With rVV10, we obtain for CrTlO₂Cl₂ (Pmm2, no. 25) (without spin polarization) an energy referenced to the state obtained from a ferromagnetic (FM) initial guess of 187.0 meV per Cr atom.

Calculations on Hf3Cr2In3 (Immm) (no spin) with optB88-vdW (remark: doubtful: it includes the strain energy of another functional's geometry) yield an energy referenced to the state obtained from a ferromagnetic (FM) initial guess of 100.8 meV per Cr atom.

Calculations on CrMgRbCsH₆ (P3m1, no. 156) (magnetic moments reversed on every other (101̄0) plane) with HSE06 (remark: doubtful: it includes the strain energy of another functional's geometry) yield an energy referenced to the state obtained from a ferromagnetic (FM) initial guess of -2.16 meV per Cr atom.

Calculations on BiCr₂Te₆ (P3̄1m, no. 162) (magnetic moments reversed on every other (0001) plane) with LDA (remark: doubtful: it includes the strain energy of another functional's geometry) yield an energy referenced to the state obtained from a ferromagnetic (FM) initial guess of -41.23 meV per Cr atom.

With PBEsol+U, we obtain for CrLaCl₂F₄ (I4/mmm, no. 139) (magnetic moments reversed on every other (101) plane) (remark: doubtful: it includes the strain energy of another functional's geometry) an energy referenced to the state obtained from a ferromagnetic (FM) initial guess of -1.28 meV per Cr atom.